Simulation summary

Ti2CoNi2Si4 (P3m1), (11-20) surface, 3.8 Å film / r²SCAN / work function: 4.32 eV
LaZnC (C2/m), Cu substituting for Zn, 1 in 8 / GGA-PBEsol / energy of substitution: 0.32 eV
OsNaOCl4 (C2/m, monoclinic), isolated sheet, N = 2 layers / optB88-vdW / work function: 7.05 eV
Ge4P5N3 (R3) / GGA-PBEsol / mean atomic volume: 13.9 Å³/atom